Calculated properties

- VCu3 (space group P63/mmc): MACE-MPA-0 (machine-learned potential) (remark: not the ground state) lowest zone-center optical phonon frequency (negative if imaginary) 73.94 cm-1
- Mn4VFeTi2N2 (space group I4/mmm): PBEsol (remark: doubtful) E_f -0.45 eV atom⁻¹
- Sc2MnCdC (scandium manganese cadmium carbide) (space group P4/mmm): HSE03 (remark: not the ground state; doubtful) calculated band gap 0.00 eV
- Cd4 Mg3 S2 Se5 (space group R3m), -1.2% biaxial strain in the (11-20) plane: HSE06 V/N 20.8 Å^3/atom
- Al2 Ga2 S1 Se3 (space group P3m1), at 1 GPa: r²SCAN+D3(BJ) calculated band gap 1.23 eV
- Cl3 F3 Ge1 Si1 (space group C2/m): PET-MAD-S 1.6+D3(BJ) (machine-learned potential) V/N 23.3 Å^3/atom
- B1 Li1 Se2 (space group I-42d): PBEsol V/N 17.5 Å^3/atom
- Al3 Ga2 N1 P4 (space group R3m): GW (G0W0@HSE06) calculated min. direct gap 1.428 eV
- CaFe3O4 (calcium iron oxide) (space group Pm-3m), spins up-up-down: HSEsol magnetic moment 0.50 μ_B/atom
- Ba5Se4Te (space group I4/m): LDA hole effective mass (harmonic mean over directions) 0.407 m0
- double perovskite Ba2LuRuO6, started as R-3: MACE-MPA-0 (machine-learned potential) (remark: not the ground state) E_f -2.63 eV atom⁻¹
- C22H24O4 (space group P-1): r²SCAN+D3(BJ) V/N 9.1 Å^3/atom
- V-In compound V3In (space group P4/mmm): rev-vdW-DF2 density of electronic states g(E) within roughly 0.2 eV on either side of the Fermi level 0.697 states/eV per atom, ⟨v_F⟩ 2.606 10⁵ m/s, Voigt–Reuss–Hill shear modulus 68.68 GPa, Hill-averaged Young's modulus 177.6 GPa, stiffness matrix element C11 244.3 GPa, stiffness matrix element C12 92.47 GPa
- Yb-Ru-In compound YbRuIn2 (space group Cmcm): r²SCAN V/N 21.4 Å^3/atom
- Co5SnAs2 (cobalt tin arsenide) (space group Immm): r²SCAN+rVV10 E_f 0.00 eV atom⁻¹
- Fe-Co-Pt compound Fe5Co2Pt (space group R3m): MACE-MPA-0 (machine-learned potential) stiffness matrix element C44 63.04 GPa, Poisson's ratio (Voigt–Reuss–Hill average) 0.335, polycrystalline P-wave velocity 5.426 km s⁻¹, polycrystalline shear wave velocity 2.705 km s⁻¹, elastic Debye temperature θ_D 390.4 K
- Ir-Co compound Ir3Co (space group I4/mmm), +1% uniaxial strain along [001]: r²SCAN (remark: doubtful) m_L (most magnetic element) 0.039 μ_B, strain energy 1.639 meV per atom, σ (uniaxial, tension positive) 3.811 GPa
- Rb3NiO2 (rubidium nickel oxide) (space group P4_2/mnm), +0.75% uniaxial strain along [110]: HSE06 magnetic moment 0.17 μ_B/atom
- Mn-Co-Ni compound Mn4Co3Ni (space group P4/mmm): HSE06 calculated band gap 0.00 eV
- Mg4S2I3Br (space group Cm), on the lattice of Mg4Se2I3Br: rVV10 calculated band gap 2.42 eV
- Ni4AgSn2Sb (space group I4/mmm): r²SCAN E_f 0.25 eV atom⁻¹
- Ga7PAs6 (space group R3m): PBEsol V/N 22.3 Å^3/atom
- Pb1 S1 Sn1 Te1 (space group I-4m2): SG4 E_f -0.33 eV atom⁻¹
- Cu1 P1 Se1 Te1 (space group R3m): PET-MAD-S 1.6 (machine-learned potential) E_f 0.11 eV atom⁻¹
- Zr-Mn-Pd compound Zr3Mn2Pd (space group P4/mmm): r²SCAN volumetric mass density 8.036 g/cm3, nearest-neighbor distance averaged over all atoms 2.751 Å, a-axis length 3.227 Å, average Zr-site bond length (first coordination sphere) 2.958 Å
- Cs2Ag2HfS4 (cesium silver hafnium sulfide) (space group C222): rSCAN calculated band gap 2.41 eV
- LaYNi4Si4 (lanthanum yttrium nickel silicide) (space group Cmmm): HISS V/N 15.3 Å^3/atom
- Sc4BiSe3 (scandium bismuth selenide) (space group I4/mmm): HSE12s+SOC density of electronic states g(E) within roughly 0.2 eV on either side of the Fermi level 0.411 states/eV per atom
- C3 Ge4 Si5 (space group P3m1): HSE06 calculated band gap 0.00 eV
- Fe1 Ni4 Pd4 Pt1 Ti2 (space group P1): PBEsol magnetic moment 0.41 μ_B/atom
- O3 Se1 (space group P-42_1c): TPSSh calculated band gap 3.80 eV
- Zr4InBi (space group Cmmm), +3% biaxial strain in the (100) plane: HSE06 calculated band gap 0.00 eV